Simulation summary

We ran HSE on lead at the zinc position in ZnO (charge +1, spin 1/2, about C3v symmetry, nucleus: Pb with 4 O at 2.17 to 2.19 Å, part of the defect and with the most spin) (remark: the isotropic part lacks core polarization) and found that its lead-207 (²⁰⁷Pb) principal hyperfine value, smallest in size is 26652 MHz, its lead-207 (²⁰⁷Pb) principal hyperfine value, middle in size is 26652 MHz and its largest-magnitude principal value of the ²⁰⁷Pb hyperfine tensor is 26660 MHz.